Relaxed structures from a DFT study of these cases:
- an O vacancy with added H near the interface of amorphous HfO2 on amorphous Al2O3
- an O vacancy near the interface of amorphous HfO2 on amorphous Al2O3

They can include metastable forms and reference structures, such as a clean host or a free molecule. Learned potentials proposed many of the starting structures, and made any amorphous part.

A periodic cell (Al52HHf40O157, charge +2, net moment 1 μB), relaxed in r2SCAN:
250
Lattice="11 0 0 0 11 0 0 0 23.3476" pbc="T T T"
Al 3.315 7.16 0.049
O 0.733 4.513 0.157
Hf 0.036 6.55 0.264
Hf 1.168 9.493 0.316
Hf 4.678 2.268 0.433
O 9.649 3.088 0.517
O 2.403 0.155 0.557
O 3.758 5.451 0.559
O 7.043 7.232 0.651
Hf 8.152 1.839 0.775
Hf 8 8.93 1.023
Hf 4.461 9.995 1.027
O 9.97 8.206 1.136
O 1.67 7.625 1.282
O 4.374 7.829 1.392
O 8.568 10.975 1.458
O 7.471 4.979 1.604
O 0.952 1.925 1.675
Hf 5.37 5.816 1.843
O 6.29 9.826 1.772
O 4.387 1.104 2.022
O 5.056 3.733 1.972
O 10.184 5.626 2.036
Hf 0.039 3.748 2.13
O 0.794 9.95 2.323
O 7.049 1.761 2.615
Hf 2.298 0.71 2.745
O 3.376 9.896 2.767
O 1.664 4.385 2.986
Hf 10.585 8.463 3.09
O 8.431 9.047 3.138
Hf 2.848 7.963 3.174
Hf 8.462 5.289 3.333
Hf 7.398 10.889 3.318
O 3.882 6.259 3.357
O 6.581 6.45 3.518
Hf 5.305 2.58 3.64
O 9.552 3.493 3.559
O 1.055 7.313 3.856
O 3.454 1.837 4.127
O 9.427 7.02 4.169
O 1.23 0.846 4.448
O 7.102 3.977 4.352
O 8.948 0.569 4.486
Hf 2.677 4.959 4.523
O 4.571 4.191 4.595
O 6.253 9.736 4.578
Hf 7.491 7.965 4.728
O 10.69 9.193 4.998
Hf 8.411 2.522 5.069
O 6.47 1.587 5.225
O 3.238 8.326 5.16
Hf 10.723 0.123 5.509
Hf 5.852 5.545 5.535
O 1.824 3.481 5.586
O 7.857 6.043 5.678
Hf 10.824 7.193 5.908
O 5.771 7.555 5.868
Hf 2.596 1.611 6.046
O 1.566 6.03 5.987
Hf 4.726 9.334 5.968
O 4.17 0.285 6.181
O 10.272 2.048 6.213
O 10.245 5.151 6.153
O 8.388 8.815 6.224
O 3.975 5.562 6.65
O 1.436 0.033 6.817
O 4.304 2.809 6.88
O 8.201 3.257 6.914
Hf 0.777 4.245 7.146
Hf 5.698 1.332 7.229
O 1.07 8.246 7.255
Hf 8.536 5.192 7.446
Hf 2.77 7.028 7.428
O 6.401 5.109 7.485
O 9.954 10.639 7.48
O 5.943 10.161 7.645
O 7.763 0.912 7.713
O 9.723 7.074 7.737
Hf 7.987 9.909 7.715
O 3.772 8.764 7.85
O 1.673 2.465 7.862
Hf 9.511 1.87 8.133
Hf 4.712 4.245 8.224
Hf 0.761 9.985 8.367
O 10.169 3.887 8.454
O 1.557 5.644 8.49
O 6.016 2.732 8.827
O 4.182 0.986 8.874
O 3.906 6.308 9.292
O 0.031 0.858 9.41
Hf 4.408 10.009 9.366
O 8.518 5.619 9.506
O 8.548 9.152 9.466
O 3.337 3.665 9.608
O 2.242 10.554 9.633
Hf 2.223 1.766 9.687
Hf 9.625 7.358 9.713
O 0.408 8.499 9.936
O 8.984 2.289 10.097
O 5.885 8.51 10.066
O 6.04 0.003 10.403
Hf 2.213 5.277 10.406
O 0.984 3.666 10.47
Hf 5.512 1.935 10.642
Hf 9.67 4.157 10.596
Hf 4.599 7.257 10.96
O 5.458 4.086 11.062
O 10.595 6.06 11.074
O 3.648 9.1 11.067
Hf 7.377 9.648 11.114
H 4.527 4.479 11.184
O 3.692 1.638 11.291
Hf 10.245 1.026 11.363
O 1.321 1.454 11.642
O 2.59 6.957 11.601
Hf 1.578 9.007 11.577
O 8.754 7.898 11.705
O 8.321 0.293 11.758
O 6.2 6.521 12.047
O 10.97 10.195 12.048
O 8.271 4.495 12.057
O 10.372 2.966 12.223
Al 1.117 3.253 12.239
Al 6.56 4.778 12.21
O 6.423 2.035 12.573
Al 10.127 6.993 12.559
Al 2.772 1.173 12.766
O 1.523 4.96 12.813
O 0.674 7.711 13.014
O 6.826 9.083 12.965
Al 7.411 7.36 13.071
O 2.083 10.419 13.231
Al 8.057 1.319 13.312
O 2.312 2.774 13.495
Al 2.166 6.639 13.458
O 4.255 0.51 13.574
O 9.842 0.824 13.591
O 8.882 6.397 13.694
O 6.616 4.553 13.94
O 3.36 8.109 13.906
Al 0.28 10.703 13.895
Al 5.585 1.501 14.083
Al 8.399 4.529 14.057
O 8.591 2.786 14.269
Al 3.542 9.955 14.289
O 4.319 5.676 14.367
O 6.967 0.42 14.471
Al 1.691 4.161 14.659
Al 6.728 9.648 14.682
O 6.612 7.32 14.751
O 0.823 1.185 14.922
Al 10.228 2.169 14.851
Al 4.694 7.349 14.92
O 10.863 3.94 15.096
Al 5.336 4.504 15.138
O 1.88 5.935 15.109
O 5.054 9.428 15.244
O 10.728 9.645 15.188
O 5.193 2.682 15.379
O 8.159 9.15 15.596
O 8.428 5.167 15.814
O 3.053 10.854 15.763
Al 8.16 7.273 15.866
Al 2.16 1.379 16.044
O 2.386 3.237 16.026
O 9.941 7.082 16.207
O 9.604 1.235 16.251
Al 9.261 10.415 16.334
Al 10.272 5.214 16.412
Al 0.011 8.461 16.499
O 4.171 7.223 16.619
Al 2.306 6.302 16.834
O 5.804 4.853 16.865
Al 4.263 10.295 17.012
Al 5.493 2.327 17.179
O 1.573 7.947 17.173
O 7.22 2.837 17.349
Al 7.598 4.657 17.326
O 0.733 5.508 17.363
O 7.296 7.111 17.439
O 5.331 0.639 17.462
Al 8.507 1.662 17.532
O 10.307 9.713 17.613
O 7.971 10.991 17.561
Al 5.534 7.548 17.725
O 2.482 1.556 17.751
Al 2.524 3.4 17.815
O 9.598 4.372 17.919
O 5.438 9.258 17.928
O 3.166 5.164 17.957
O 2.899 10.077 18.208
O 4.404 3.132 18.42
Al 4.885 4.943 18.466
Al 6.717 10.316 18.585
Al 2.056 8.668 18.713
O 1.144 3.535 18.964
Al 0.142 5.034 19.022
O 9.111 2.042 19.117
O 7.594 5.118 19.059
O 5.285 6.569 19.144
Al 7.944 7.003 19.232
Al 10.645 10.384 19.219
Al 2.645 0.513 19.262
O 7.541 8.905 19.413
O 0.814 0.64 19.547
O 9.659 6.938 19.512
Al 8.795 3.833 19.572
O 0.624 9.002 19.696
O 1.052 6.249 20.014
O 3.008 7.918 19.963
O 6.647 0.432 20.077
Al 0.957 2.303 20.208
O 2.714 1.993 20.307
O 5.315 4.439 20.285
Al 3.938 3.214 20.419
O 9.402 10.773 20.379
Al 8.218 1.267 20.501
O 10.232 4.226 20.546
Al 10.944 7.569 20.471
O 3.73 10.641 20.551
O 7.8 3.032 20.842
Al 2.641 6.313 20.804
Al 5.699 6.112 20.97
O 7.221 7.026 20.97
Al 7.207 8.775 21.127
O 2.946 4.539 21.159
Al 3.947 8.886 21.153
Al 5.245 0.3 21.26
O 5.031 2.25 21.456
O 5.626 9.389 21.54
Al 6.359 3.501 21.636
O 4.3 6.977 21.731
O 0.455 2.42 21.923
Al 9.523 10.632 22.119
O 0.072 8.106 22.196
O 8.453 1.016 22.296
Al 10.358 3.881 22.342
O 6.387 5.114 22.401
O 8.349 9.312 22.401
O 1.931 6.371 22.487
O 9.429 5.558 22.738
O 3.092 8.959 22.818
Al 2.494 4.567 22.931
O 0.065 10.96 22.875
O 5.125 0.376 23.05
Al 1.327 1.549 23.279
O 6.601 2.74 23.305
O 2.807 2.799 23.264
Al 7.758 5.729 23.333

A periodic cell (Al52HHf40O157, charge +2, net moment 1 μB), relaxed in r2SCAN:
250
Lattice="11 0 0 0 11 0 0 0 23.3476" pbc="T T T"
Al 7.822 5.721 -0.002
Al 3.362 7.17 0.028
O 0.792 4.509 0.148
Hf 0.089 6.543 0.302
Hf 1.244 9.495 0.305
Hf 4.715 2.252 0.44
O 9.693 3.072 0.503
O 3.816 5.45 0.52
O 2.474 0.15 0.557
O 7.131 7.244 0.605
Hf 8.193 1.829 0.804
Hf 4.513 9.996 1.041
Hf 8.062 8.933 1.067
O 1.823 7.627 1.157
O 10.034 8.189 1.161
O 4.442 7.837 1.363
O 8.632 10.973 1.472
O 7.486 4.95 1.581
O 1.001 1.906 1.673
O 6.334 9.836 1.792
O 5.073 3.717 1.948
Hf 5.375 5.781 1.853
O 4.428 1.098 2.027
O 10.187 5.577 2.003
Hf 0.071 3.721 2.138
O 0.873 9.917 2.295
O 7.072 1.756 2.596
Hf 2.339 0.701 2.777
O 3.453 9.894 2.803
O 1.697 4.384 2.929
Hf 2.869 7.952 3.084
Hf 10.612 8.492 3.142
O 8.42 9.045 3.159
Hf 8.469 5.251 3.307
O 3.895 6.253 3.317
Hf 7.409 10.902 3.366
O 9.567 3.459 3.545
O 6.605 6.424 3.491
Hf 5.295 2.562 3.642
O 1.092 7.297 3.564
O 3.455 1.843 4.127
O 9.389 6.981 4.135
O 7.124 3.982 4.366
O 8.969 0.573 4.499
O 1.264 0.825 4.468
Hf 2.646 4.989 4.519
O 4.559 4.168 4.566
Hf 7.419 7.923 4.7
O 6.308 9.74 4.666
O 10.72 9.212 4.991
O 6.465 1.542 5.146
Hf 8.395 2.523 5.079
O 3.092 8.286 5.2
Hf 10.756 0.137 5.527
O 1.832 3.452 5.533
Hf 5.741 5.51 5.603
O 1.237 6.041 5.75
O 7.75 6.1 5.797
O 5.693 7.559 5.793
O 4.17 0.259 6.019
Hf 4.675 9.319 5.978
Hf 2.625 1.624 6.132
Hf 10.352 7.191 6.059
O 10.27 2.115 6.21
O 9.998 5.088 6.152
O 8.54 8.628 6.189
O 3.795 5.749 6.355
O 1.408 0.029 6.88
O 8.071 3.17 6.949
O 4.346 2.812 6.99
Hf 0.606 4.158 6.966
Hf 2.533 7.174 6.963
Hf 5.638 1.251 7.177
O 0.767 8.228 7.231
O 9.878 10.637 7.43
O 6.243 5.024 7.516
Hf 8.377 5.116 7.53
O 7.703 0.813 7.553
Hf 7.922 9.83 7.602
O 5.863 10.062 7.602
O 1.563 2.472 7.827
O 3.644 8.698 7.807
O 9.503 6.948 7.881
Hf 9.403 1.819 8.113
O 1.55 5.574 8.183
O 10.076 3.841 8.435
Hf 0.605 9.92 8.391
O 3.833 0.766 8.578
Hf 4.908 4.042 8.686
O 5.99 2.345 8.929
O 10.97 0.815 9.384
O 8.397 9.259 9.403
Hf 4.248 9.93 9.392
O 4.183 5.856 9.539
Hf 2.21 1.644 9.569
O 3.156 3.509 9.589
O 8.344 5.485 9.572
O 2.107 10.336 9.74
Hf 9.412 7.35 9.892
O 0.057 8.618 9.942
O 8.853 2.213 10.026
Hf 2.161 5.297 9.993
O 5.739 8.424 10.024
O 5.873 10.93 10.312
O 0.794 3.91 10.54
Hf 9.575 4.099 10.545
O 2.311 7.23 10.513
O 5.616 3.932 10.809
Hf 5.655 1.855 10.884
Hf 4.482 7.232 10.975
O 10.458 6.078 11.069
Hf 7.228 9.617 11.079
O 3.748 1.499 11.19
Hf 10.176 0.9 11.312
O 3.668 9.131 11.273
Hf 1.55 8.955 11.447
O 1.307 1.505 11.543
O 8.313 7.865 11.501
O 8.208 0.296 11.775
O 10.211 2.761 12.124
O 8.214 4.443 12.071
Al 6.478 4.74 12.073
O 6.069 6.479 12.085
O 10.947 10.157 12.108
Al 0.924 3.255 12.189
H 3.241 5.939 12.287
Al 2.756 1.24 12.682
O 6.464 2.084 12.729
Al 10.735 6.301 12.812
Al 7.44 7.326 12.986
O 1.088 7.489 12.968
O 6.783 9.097 13.007
O 0.669 4.814 13.141
O 2.106 10.472 13.206
Al 8.094 1.332 13.355
O 2.269 2.935 13.35
O 4.246 0.639 13.608
O 9.034 6.351 13.596
O 9.802 0.759 13.678
Al 2.639 6.655 13.731
O 6.532 4.57 13.878
Al 0.314 10.697 13.875
Al 8.333 4.543 13.964
O 3.539 8.206 13.981
Al 5.604 1.54 14.199
Al 3.571 10.039 14.247
O 8.614 2.819 14.309
O 4.299 5.855 14.51
O 6.998 0.475 14.558
Al 1.508 4.091 14.689
Al 6.809 9.711 14.676
O 6.717 7.29 14.753
O 0.854 1.228 14.875
Al 10.208 2.134 14.911
Al 4.873 7.518 15.027
Al 5.306 4.579 15.12
O 1.883 5.846 15.153
O 10.815 9.658 15.221
O 5.156 9.499 15.315
O 5.173 2.766 15.418
O 10.813 3.827 15.384
O 8.221 9.166 15.594
O 8.416 5.193 15.797
O 3.078 10.835 15.767
Al 8.2 7.305 15.856
Al 2.179 1.353 16.031
O 2.385 3.212 16.001
O 9.974 7.088 16.199
O 9.645 1.212 16.318
Al 9.321 10.406 16.339
Al 10.235 5.238 16.411
Al 0.056 8.466 16.505
O 4.295 7.333 16.694
O 5.807 4.89 16.864
Al 2.225 6.251 16.866
Al 4.337 10.274 16.997
Al 5.47 2.348 17.178
Al 7.551 4.604 17.233
O 1.609 7.919 17.174
O 7.218 2.823 17.348
O 5.312 0.677 17.417
O 0.659 5.517 17.42
Al 8.489 1.623 17.543
O 7.38 7.167 17.481
O 10.337 9.689 17.641
O 7.992 10.959 17.567
O 2.479 1.548 17.742
Al 2.501 3.374 17.799
Al 5.62 7.601 17.803
O 3.144 5.167 17.933
O 9.522 4.407 17.979
O 5.515 9.304 18.043
O 2.956 10.069 18.19
O 4.394 3.164 18.408
Al 4.853 4.973 18.431
Al 2.133 8.658 18.701
Al 6.831 10.285 18.666
O 1.121 3.542 18.962
O 7.76 5.096 18.983
O 9.14 2.019 19.109
Al 0.174 5.099 19.115
Al 2.711 0.505 19.244
O 5.353 6.537 19.152
Al 8.096 7.102 19.215
Al 10.714 10.377 19.236
O 9.799 6.867 19.503
O 7.716 8.921 19.471
O 0.883 0.627 19.561
Al 8.87 3.746 19.626
O 0.701 8.993 19.693
O 3.106 7.919 19.937
O 1.167 6.269 20.015
O 6.718 0.442 20.08
Al 1.031 2.29 20.211
O 5.462 4.414 20.224
O 2.783 2.008 20.265
Al 4.032 3.203 20.379
O 9.483 10.784 20.405
Al 8.285 1.239 20.535
Al 0.052 7.571 20.501
O 3.802 10.654 20.531
O 10.27 4.248 20.565
Al 2.754 6.323 20.804
O 7.865 3.011 20.868
O 7.309 6.992 20.899
Al 5.773 6.091 20.969
O 3.076 4.544 21.118
Al 4.024 8.9 21.132
Al 7.295 8.735 21.179
Al 5.309 0.302 21.26
O 5.098 2.24 21.431
O 5.712 9.383 21.485
Al 6.421 3.479 21.66
O 4.383 6.972 21.711
O 0.512 2.426 21.911
O 0.128 8.103 22.206
Al 9.583 10.629 22.153
O 8.491 0.995 22.315
Al 10.419 3.885 22.369
O 6.468 5.107 22.376
O 1.994 6.344 22.444
O 8.429 9.296 22.424
O 9.49 5.562 22.731
O 3.178 8.975 22.772
Al 2.552 4.564 22.905
O 0.136 10.973 22.87
O 5.185 0.359 23.043
O 2.857 2.792 23.23
Al 1.378 1.539 23.284
O 6.639 2.722 23.306

A periodic cell (Al52HHf40O157, charge +2, net moment 1 μB), relaxed in r2SCAN:
250
Lattice="11 0 0 0 11 0 0 0 23.3476" pbc="T T T"
Al 3.306 7.17 0.037
O 0.741 4.512 0.144
Hf 0.048 6.548 0.251
Hf 1.186 9.488 0.316
Hf 4.676 2.26 0.426
O 9.656 3.088 0.502
O 3.756 5.453 0.539
O 2.425 0.148 0.575
O 7.092 7.253 0.637
Hf 8.155 1.847 0.792
Hf 4.476 9.996 1.037
O 10.027 8.219 1.14
Hf 8.044 8.941 1.051
O 1.753 7.619 1.209
O 4.395 7.833 1.373
O 8.58 10.984 1.471
O 7.472 4.973 1.586
O 0.953 1.909 1.676
Hf 5.367 5.79 1.815
O 6.304 9.824 1.788
O 5.053 3.723 1.947
O 4.401 1.1 2.024
O 10.175 5.614 2.017
Hf 0.032 3.735 2.11
O 0.847 9.91 2.326
O 7.062 1.764 2.626
Hf 2.306 0.694 2.758
O 3.432 9.888 2.821
O 1.667 4.37 2.941
Hf 2.875 7.943 3.128
Hf 10.628 8.418 3.118
O 8.432 9.037 3.148
Hf 8.457 5.269 3.318
O 3.903 6.243 3.332
Hf 7.383 10.885 3.334
O 9.534 3.471 3.536
O 6.583 6.439 3.5
Hf 5.273 2.571 3.633
O 1.116 7.247 3.688
O 3.425 1.843 4.115
O 9.421 6.992 4.155
O 7.077 3.969 4.343
O 8.942 0.54 4.492
O 1.243 0.808 4.466
Hf 2.619 4.988 4.492
O 4.529 4.183 4.559
Hf 7.468 7.933 4.71
O 6.297 9.714 4.651
Hf 8.372 2.499 5.041
O 10.745 9.172 4.987
O 6.434 1.549 5.174
O 3.184 8.172 5.246
Hf 10.725 0.11 5.501
O 1.802 3.471 5.544
Hf 5.805 5.516 5.511
O 7.815 6.029 5.689
O 1.4 6.03 5.905
O 5.756 7.532 5.859
O 4.139 0.227 6.044
Hf 10.535 7.223 6.047
Hf 4.686 9.293 5.976
Hf 2.589 1.612 6.073
O 10.259 2.06 6.173
O 10.121 5.14 6.152
O 8.537 8.652 6.206
O 3.915 5.533 6.598
O 1.413 0.026 6.877
O 4.274 2.774 6.853
O 8.139 3.203 6.898
Hf 0.69 4.224 7.053
Hf 5.619 1.239 7.187
Hf 2.686 7.046 7.211
O 0.931 8.222 7.274
O 9.913 10.623 7.434
O 6.349 5.051 7.464
Hf 8.461 5.146 7.475
O 7.707 0.838 7.576
Hf 7.949 9.847 7.622
O 5.881 10.082 7.626
O 1.599 2.489 7.844
O 9.592 7.009 7.841
O 3.693 8.726 7.834
Hf 9.428 1.835 8.068
Hf 4.731 4.187 8.265
O 10.1 3.86 8.414
O 1.521 5.63 8.39
Hf 0.673 9.936 8.375
O 3.891 0.81 8.646
O 5.905 2.546 8.789
O 3.955 6.102 9.23
O 10.989 0.832 9.381
O 8.502 9.297 9.415
Hf 4.29 9.936 9.399
O 8.399 5.557 9.531
Hf 2.159 1.653 9.615
O 3.259 3.553 9.585
O 2.128 10.438 9.773
Hf 9.483 7.348 9.871
O 8.861 2.233 9.986
O 0.264 8.508 9.974
O 5.824 8.515 10.043
Hf 2.232 5.135 10.187
O 5.841 0.032 10.407
O 0.885 3.701 10.489
Hf 9.548 4.106 10.521
Hf 5.493 2.067 10.733
O 5.548 4.152 10.794
Hf 4.713 7.049 10.84
O 3.447 8.666 10.929
O 10.574 6.006 10.986
Hf 7.273 9.692 11.075
O 3.642 1.578 11.208
Hf 10.148 0.951 11.295
O 8.441 7.927 11.497
O 1.239 1.449 11.632
Hf 1.46 9.071 11.554
O 8.235 0.347 11.764
O 3.102 6.081 11.826
O 8.238 4.454 12.038
O 10.176 2.808 12.102
Al 6.507 4.726 12.11
O 6.23 6.505 12.056
O 10.885 10.182 12.124
Al 0.891 3.213 12.219
O 6.419 2.155 12.586
Al 2.724 1.251 12.72
Al 10.758 6.281 12.751
O 1.082 7.51 12.823
H 4.17 3.68 12.983
Al 7.547 7.371 12.977
O 6.851 9.135 12.977
O 0.717 4.82 13.064
O 2.1 10.459 13.185
Al 8.069 1.408 13.305
O 2.253 2.937 13.362
O 9.101 6.341 13.54
O 4.217 0.657 13.592
Al 2.738 6.638 13.566
O 9.791 0.821 13.659
O 6.59 4.615 13.891
O 3.555 8.239 13.882
Al 0.266 10.754 13.9
Al 8.373 4.593 14.003
Al 5.57 1.63 14.098
O 8.597 2.855 14.287
Al 3.583 10.05 14.262
O 4.361 5.902 14.36
O 6.955 0.546 14.463
Al 6.81 9.781 14.642
Al 1.511 4.146 14.685
O 6.762 7.329 14.713
O 0.849 1.25 14.865
Al 10.184 2.177 14.911
O 1.959 5.895 15.045
Al 4.899 7.564 14.954
Al 5.334 4.63 15.101
O 10.795 9.678 15.204
O 10.804 3.875 15.301
O 5.154 9.523 15.251
O 5.176 2.815 15.371
O 8.191 9.233 15.602
O 8.416 5.242 15.796
O 3.051 10.848 15.758
Al 8.181 7.355 15.898
Al 2.168 1.383 16.037
O 2.374 3.236 15.982
O 9.955 7.128 16.202
O 9.627 1.248 16.311
Al 10.225 5.235 16.438
Al 9.29 10.449 16.366
Al 0.043 8.492 16.501
O 4.282 7.344 16.61
O 5.811 4.923 16.846
Al 2.282 6.304 16.796
Al 4.307 10.341 17.009
Al 5.487 2.41 17.142
O 1.613 7.962 17.145
O 7.224 2.883 17.33
Al 7.596 4.694 17.307
O 0.723 5.541 17.331
O 5.297 0.736 17.36
O 7.324 7.191 17.47
O 7.987 0.012 17.597
Al 8.488 1.69 17.555
O 10.329 9.726 17.628
O 2.481 1.579 17.738
Al 2.528 3.423 17.777
Al 5.571 7.628 17.78
O 9.588 4.415 17.936
O 3.181 5.205 17.887
O 5.486 9.345 17.993
O 2.929 10.099 18.197
O 4.399 3.188 18.404
Al 4.889 4.996 18.445
Al 2.093 8.683 18.696
Al 6.818 10.293 18.669
O 1.161 3.57 18.941
Al 0.149 5.066 19.012
O 7.589 5.149 19.048
O 9.1 2.086 19.126
O 5.291 6.603 19.159
Al 10.676 10.404 19.231
Al 2.667 0.534 19.251
Al 7.981 7.006 19.253
O 0.837 0.664 19.54
O 9.7 6.917 19.509
O 7.619 8.898 19.474
Al 8.799 3.873 19.579
O 0.656 9.014 19.682
O 1.095 6.272 19.973
O 3.038 7.938 19.952
O 6.679 0.458 20.089
Al 0.983 2.334 20.193
O 2.737 2.017 20.285
O 5.344 4.455 20.276
Al 3.966 3.23 20.392
O 9.432 10.81 20.384
Al 8.244 1.306 20.524
O 10.257 4.246 20.537
Al 10.984 7.578 20.46
O 3.752 10.662 20.545
Al 2.67 6.327 20.791
O 7.831 3.076 20.877
Al 5.707 6.117 20.979
O 7.247 7.009 20.99
O 2.97 4.548 21.134
Al 3.967 8.906 21.147
Al 7.238 8.753 21.181
Al 5.265 0.312 21.259
O 5.048 2.259 21.444
O 5.653 9.395 21.519
Al 6.367 3.513 21.651
O 4.309 6.986 21.728
O 0.468 2.425 21.909
Al 9.543 10.652 22.125
O 0.086 8.106 22.183
O 8.465 1.027 22.308
Al 10.368 3.882 22.33
O 6.374 5.123 22.426
O 8.386 9.322 22.42
O 1.932 6.361 22.453
O 9.441 5.562 22.724
O 3.114 8.978 22.8
Al 2.499 4.566 22.907
O 0.09 10.972 22.875
O 5.139 0.369 23.048
O 2.809 2.795 23.247
Al 1.331 1.542 23.277
O 6.602 2.732 23.307
Al 7.772 5.741 23.324
